Computed values

According to r2SCAN, TiPt8 on a GaN (000-1) substrate has an interface energy of 0.68 J/m2.

At the r2SCAN level, W2B on a F-terminated diamond (001) substrate shows an interface energy of -1.45 J/m2.

According to r2SCAN, Ti3Ir on a ZnO (10-10) substrate has an interface energy of -2.82 J/m2.

At the r2SCAN level, Au3In on a SiGe (001) substrate shows an interface energy of 0.36 J/m2.

According to r2SCAN, CoGa3 on AlAs(001) has an interface energy of 1.00 J/m2.

According to r2SCAN, YGa6 on an InGaAs2 (001) substrate has an interface energy of -0.57 J/m2.

At the r2SCAN level, NiAs2 on a Si (001) substrate shows an interface energy of 0.83 J/m2.

At the r2SCAN level, VNi3 on a GaN (000-1) substrate shows an interface energy of 2.28 J/m2.

According to r2SCAN, Au3In on a 4H-SiC (0001) substrate has an interface energy of 1.41 J/m2.

At the r2SCAN level, Zr3Cu4Si2 on an AlGaAs2 (110) substrate shows an interface energy of 0.42 J/m2.

At the r2SCAN level, Ti3Pd5 on a Si (111) substrate shows an interface energy of -0.16 J/m2.

At the r2SCAN level, YRh5 on GaN(0001) shows an interface energy of 0.83 J/m2.

At the r2SCAN level, Pt3Pb on a diamond (111) substrate shows an interface energy of 3.58 J/m2.

At the r2SCAN level, Er3Si5 on a Si (001) substrate, with Ga segregated at the interface shows an interface energy of 0.83 J/m2.

At the r2SCAN level, HfNi2Si2 on an α-Ga2O3 (0001) substrate shows an interface energy of -2.03 J/m2.

According to r2SCAN, YPb3 on an AlGaN2 (10-10) substrate has an interface energy of 0.43 J/m2.

At the r2SCAN level, Nb3Au2 on a c-BN (001) substrate shows an interface energy of 3.61 J/m2.

According to r2SCAN, VNi2 on CdSe(10-10) has an interface energy of 1.05 J/m2.

According to r2SCAN, MoIr3 on an AlN (000-1) substrate has an interface energy of 2.59 J/m2.

According to r2SCAN, HfRu on a CdTe (001) substrate has an interface energy of 1.03 J/m2.

At the r2SCAN level, GdSi2 on SiGe(110) shows an interface energy of 0.65 J/m2.

At the r2SCAN level, Pt on BP(001) shows an interface energy of -0.64 J/m2.

According to r2SCAN, InBi on an AlN (000-1) substrate has an interface energy of 1.72 J/m2.

At the r2SCAN level, ScRh on an InAlAs2 (110) substrate shows an interface energy of 0.35 J/m2.